VTaC2 (P4/mmm) | SevenNet-l3i5 (machine-learned potential) | volume per atom: 10.4 A^3/atom